Computed values

We ran hybrid DFT (HSE06) on the barium platinum selenide BaPtSe [P6<sub>3</sub>/mmc] (remark: doubtful: it includes the strain energy of another functional's geometry) and found that its E<sub>f</sub> is -1.36 eV/atom.
When intermetallic Sc<sub>2</sub>CuAl [Amm2] is calculated with rev-vdW-DF2 (remark: doubtful: it includes the strain energy of another functional's geometry), the E<sub>f</sub> is -0.32 eV/atom.